Compound, Symmetry, Case, Method, Remark, Result
super-Cmcm InSb, -, "ε_[001] = -1.2%, uniaxial", GGA-PBEsol, -, "density of states within about 0.4 eV of the Fermi level 0.381 states/eV per atom; energy relative to the unstrained cell 0.811 meV/atom; uniaxial stress, positive in tension -0.619 GPa"
TaAg, C2/m, -, vdW-DF2, -, density of states within about 0.4 eV of the Fermi level 0.901 states/eV per atom
BaZn2Bi2, Fmmm, -, r²SCAN, -, density of states within about 0.4 eV of the Fermi level 0.252 states/eV per atom
Cu4Si, I4/m, -, GGA-PBEsol, -, density of states within about 0.4 eV of the Fermi level 0.259 states/eV per atom
Sc2Ti2SiGe, Imma, -, r²SCAN, -, density of states within about 0.4 eV of the Fermi level 0.792 states/eV per atom; highest zone-centre vibration of the computed cell 328.0 cm⁻¹; energy of mixing from ScTiSi and ScTiGe in the P4/nmm structure 0.209 meV/atom
Ta4Nb2V, Cmmm, -, v2-sregTM, -, density of states within about 0.4 eV of the Fermi level 0.983 states/eV per atom
Ti2TaNbCu8, C2/m, "+2% biaxial strain in the (010) plane, other dimensions held", GGA-PBEsol, -, "density of states within about 0.4 eV of the Fermi level 0.456 states/eV per atom; energy relative to the unstrained cell 13.13 meV/atom; mean in-plane stress, positive in tension 7.711 GPa"
Ta10CoIr, C2/m, -, LDA+SOC, -, "density of states within about 0.4 eV of the Fermi level 0.798 states/eV per atom; largest spin moment on one atom 0.427 μB; largest orbital moment on one atom, in size 0.067 μB"
Al2ZrN2, C2/m, -, rVV10, -, density of states within about 0.4 eV of the Fermi level 0.264 states/eV per atom
SnTiTe4, P2/m, -, r2SCAN+D3(BJ), -, density of states within about 0.4 eV of the Fermi level 0.484 states/eV per atom; highest zone-centre vibration of the computed cell 240.3 cm⁻¹
Zr4Ta4Se3S, I4mm, on the lattice of Ti4Ta4Se3S, rev-vdW-DF2, -, density of states within about 0.4 eV of the Fermi level 0.492 states/eV per atom
Ti2MnTl, P4/mmm, -, GGA-PBEsol, doubtful: it relaxed to a cell whose proportions differ from the given one's by over 8%, density of states within about 0.4 eV of the Fermi level 0.663 states/eV per atom; highest zone-centre vibration of the computed cell 301.5 cm⁻¹
Ca2PdZn2, C2/m, -, LDA, -, density of states within about 0.4 eV of the Fermi level 0.531 states/eV per atom
MgCdGe2Bi4, I-4, -, optB88-vdW, -, density of states within about 0.4 eV of the Fermi level 0.168 states/eV per atom
TaAsSe, Pbcm, -, TM, -, density of states within about 0.4 eV of the Fermi level 0.496 states/eV per atom
Hf4RhAg, P4/mmm, -, TM, -, density of states within about 0.4 eV of the Fermi level 0.595 states/eV per atom
Hf4Nb4Ni3Pd, I4mm, -, rMS-RPBEl, -, density of states within about 0.4 eV of the Fermi level 0.805 states/eV per atom
Y6Ge3Se2S, C2/m, -, TPSS, -, density of states within about 0.4 eV of the Fermi level 0.269 states/eV per atom
Ir2ZnAl, I4/mmm, -, GGA-PBEsol, -, density of states within about 0.4 eV of the Fermi level 0.325 states/eV per atom
Ni2PtAg3Bi6, R-3, -, GGA-PBEsol, -, density of states within about 0.4 eV of the Fermi level 0.405 states/eV per atom
In7SnPb, P312, -, OFR2, -, density of states within about 0.4 eV of the Fermi level 0.450 states/eV per atom; energy of mixing from In7Sn2 and In7Pb2 in the P-31m structure 2.097 meV/atom
HfZrPtTeS5, Cm, -, r2SCAN+rVV10, -, density of states within about 0.4 eV of the Fermi level 0.302 states/eV per atom; energy of mixing from HfZrPtS6 and HfZrPtTe6 in the Cm structure 16.78 meV/atom
Ti3VC4, Pm-3m, -, GGA-PBEsol, -, density of states within about 0.4 eV of the Fermi level 0.303 states/eV per atom; shear modulus (Hill average) 200.7 GPa; Young's modulus (Hill average) 486.2 GPa; highest zone-centre vibration of the computed cell 622.4 cm⁻¹; Poisson's ratio (Hill average) 0.211; longitudinal speed of sound in a polycrystal 10.21 km/s
Sr2Au3Ga, Pmm2, -, AM05, -, density of states within about 0.4 eV of the Fermi level 0.519 states/eV per atom
MoPd2Zn, I4/mmm, -, optB86b-vdW, -, density of states within about 0.4 eV of the Fermi level 1.003 states/eV per atom
V2Pt2S6TeSe, Cm, -, r²SCAN, -, density of states within about 0.4 eV of the Fermi level 0.212 states/eV per atom; spin polarisation near the Fermi level 54.03 %; largest spin moment on one atom 1.218 μB
Nb3In, P4/mmm, -, HSE, -, density of states within about 0.4 eV of the Fermi level 0.468 states/eV per atom
VZr3Ti2N6, P-3m1, -, HSE12, -, density of states within about 0.4 eV of the Fermi level 0.331 states/eV per atom
CaMgPb, Pnma, -, r²SCAN, -, density of states within about 0.4 eV of the Fermi level 0.142 states/eV per atom; shear modulus (Hill average) 31.34 GPa; Young's modulus (Hill average) 74.93 GPa; Poisson's ratio (Hill average) 0.196; longitudinal speed of sound in a polycrystal 3.907 km/s; transverse speed of sound in a polycrystal 2.404 km/s
Mg4ZnCd3Al4, P-43m, -, HSEsol, -, density of states within about 0.4 eV of the Fermi level 0.319 states/eV per atom
Nb2Co3Ni3, C222, -, GGA-PBEsol, -, density of states within about 0.4 eV of the Fermi level 1.028 states/eV per atom; spin polarisation near the Fermi level -28.92 %; shear modulus (Hill average) 104.4 GPa; Young's modulus (Hill average) 273.1 GPa; highest zone-centre vibration of the computed cell 262.4 cm⁻¹; largest spin moment on one atom 0.909 μB
Ba3HfTi2P6, C2/m, -, r²SCAN, -, density of states within about 0.4 eV of the Fermi level 0.231 states/eV per atom; highest zone-centre vibration of the computed cell 323.5 cm⁻¹; energy of mixing from BaTiP2 and BaHfP2 in the R-3m structure 7.910 meV/atom